Simulation summary

1. Ga3 Rh4 Ti1(112) surface (P4/mmm), top layer Ga3 Rh4 Ti1, then Ga3 Rh4 Ti1: r2SCAN meta-GGA surface energy σ 1.5 J m⁻²
2. Ag1 Te1 Tl1(001) surface (Pnma), top layer Tl, then Te, from the bulk band edges: HSE06 hybrid DFT valence band maximum below the vacuum level 4.3 eV
3. Mg3HgTe4 (P-43m), Li on Mg's site: r2SCAN+rVV10 with HSE06 band edges 300 K emission peak width (FWHM) for capture of a CBM electron by the 0 charge state 0.38 eV
4. spinel ZnAl₂S₄, substitutional Li on the Zn site, in the growth environment that most promotes this defect: r2SCAN with HSE06 band edges defect formation energy E^f for a mid-gap Fermi level -0.01 eV
5. In1 Na1 O8 W2(100) surface (P2/c), top layer half a layer of Na, then O: r2SCAN meta-GGA Δz of surface Na (positive away from the slab center) -0.33 Å
6. SrHg2O2Cl2 (P21/c), Cl vacancy, site 4e at 0.46 0.6 0.11: HSE06 hybrid DFT (remark: further charges may be stable) E(+1/−1) - E_VBM 2.98 eV, E_CBM - E(+1/−1) 0.10 eV
7. CdAlSbS (R3m), Cd vacancy: r2SCAN+rVV10 with HSE06 band edges (remark: further charges may be stable) zero-phonon energy for electron capture at a centre of charge -1 0.43 eV, relaxation energy E_rel (electron capture, initial charge -1) 0.55 eV, mean energy of the phonons coupled to electron capture by a center of charge -1 26 meV, lower-bound Huang-Rhys factor for capture of an electron by the defect with charge -1 21.1, classical activation energy for non-radiative electron capture by a centre of charge -1 0.01 eV
8. Li4TaNb3O12 (R3), Tm on Li's site, site 3a at 0 0 0.5: HSE06 hybrid DFT (remark: further charges may be stable) ZPL for capture of a valence-band hole (initial charge state +1) 4.16 eV, relaxation energy for hole capture in charge state +1 0.63 eV, mean phonon energy ħω for hole capture at q = +1 78 meV, lower-bound Huang-Rhys factor for capture of a hole by the defect with charge +1 8.0, classical barrier ΔEb for non-radiative hole capture in the +1 charge state 4.93 eV, vertical emission energy for radiative hole capture by the +1 state 3.53 eV
9. N4 Sr3 W1 (Pmn2₁), Sr vacancy, 2a (0, 0.14, 0), allowed μi giving the lowest defect ΔHf: r2SCAN with HSE06 band edges defect formation energy E^f for a mid-gap Fermi level 3.17 eV
10. F1 La6 P5(101̄) surface (C2/m), top layer F1 La6 P5, then F1 La6 P5: r2SCAN+rVV10 Δz of surface P (positive away from the slab center) 0.03 Å, Δz of surface F (positive away from the slab center) -0.33 Å
11. In5 Rb1 S8 (C2/m), S-on-In antisite, site multiplicity 4, Wyckoff letter i, coordinates 0.21, 0, 0.84: HSE06 hybrid DFT E(+1/−1) - E_VBM 1.50 eV, E_CBM - E(+1/−1) 0.83 eV
12. Ag1 La3 O6 (P2/m), Ag vacancy: HSE06 hybrid DFT E(+3/+2) - E_VBM 1.20 eV, E_CBM - E(+3/+2) 1.27 eV, E(0/−1) - E_VBM 1.51 eV, E_CBM - E(0/−1) 0.96 eV, E(−1/−3) - E_VBM 1.82 eV, E_CBM - E(−1/−3) 0.65 eV